With DFT (PBEsol), we obtain for monoclinic Br2 Cl4 K1 Sb1 Zn1 in C2, monoclinic a bulk modulus K of 16 GPa.
Calculations on Cs2KRbTe6 in Cm with PET-OMAD-S (machine-learned potential) yield a bulk modulus K of 16 GPa.
With MACE-MPA-0 (machine-learned potential), we obtain for rhombohedral Bi1 Cu1 Ge1 Se1 in R3m, rhombohedral a bulk modulus K of 47 GPa.
With rVV10, we obtain for monoclinic C28H10F8Se4 in P21/c, monoclinic a bulk modulus K of 16 GPa.
With HISS, we obtain for LiIrS2 in P-3m1 a bulk modulus K of 86 GPa.
With DFT (PBEsol), we obtain for tetragonal Ti5W4Ir intermetallic in P4/mmm, tetragonal a bulk modulus K of 214 GPa.
With SevenNet-l3i5 (machine-learned potential), we obtain for trigonal MgLaNi2Ga2 intermetallic in P-3m1, trigonal a bulk modulus K of 85 GPa.
Calculations on triclinic ordered SnCdSe0.25S0.25Te1.5 in P-1, triclinic with PET-MAD-S 1.6 (machine-learned potential) yield a bulk modulus K of 46 GPa.
With SevenNet-0 (machine-learned potential), we obtain for KAgF2 in Pmma a bulk modulus K of 39 GPa.
With PET-OMAD-S (machine-learned potential), we obtain for cubic Ag3 Se4 Te1 in Pm-3m, cubic (ordering with C2/m symmetry, 50% of pairs unlike) a bulk modulus K of 83 GPa.
With PET-MAD-S 1.6 (machine-learned potential), we obtain for cubic CuSn2 intermetallic in Fm-3m, cubic a bulk modulus K of 70 GPa.
Calculations on monoclinic MgSe2 (magnesium selenide) in C2/c, monoclinic with DFT (PBEsol) yield a bulk modulus K of 43 GPa.